{"compound": "Cs3AgF7", "space_group": "P4/mbm", "method": "r²SCAN", "average spin moment per Ag atom including induced moments [μB]": 0.99}
{"compound": "CsCmMo2O8", "space_group": "Pccm", "method": "r²SCAN", "per-atom electron population of the occupied Cs(5p) states": 6.0, "centroid of the occupied Cs 5p PDOS (E_VBM = 0) [eV]": -6.45, "per-atom curium 6d orbital population (occupied states)": 1.1, "center of gravity of occupied Cm 6d states relative to the valence band edge Ev [eV]": -3.45, "per-atom curium 5f orbital population (occupied states)": 7.1, "center of gravity of occupied Cm 5f states relative to the valence band edge Ev [eV]": -0.50}
{"compound": "La6ZnIn5", "space_group": "Cmmm", "method": "r²SCAN", "CIELAB lightness": 82, "CIELAB red-green coordinate a*": -5, "CIE b*": 2, "chroma (C*ab)": 5}
{"compound": "HgNi2TeO6", "space_group": "R3", "method": "r2SCAN+U", "m*_DOS (electrons) [m_0]": 0.27, "electron effective density of states (Nc) at 300 K [cm^-3]": 3.5e+18, "energy of the next same-spin conduction band above the lowest conduction band [eV]": 2.59, "energy separation to the opposite-spin conduction band minimum [eV]": 0.01, "effective hole mass [m_0]": 2.9, "valence-band density-of-states effective mass [m_0]": 3.7}